DFT results

r²SCAN+U, quasi-harmonic to first order gives rhombohedral Mo₂O₃ (space group R3̄c) a directionally averaged coefficient of linear thermal expansion α_L at 300 K from r2SCAN+U of 3.4 10⁻⁶/K, a mean α_L (r²SCAN+U, 300–1000 K) of 4.6 10⁻⁶/K, a mean Grüneisen coefficient at 300 K using Hubbard-corrected r2SCAN of 0.74 and a r2SCAN+U thermal pressure coefficient at 300 K of 1.95 MPa/K.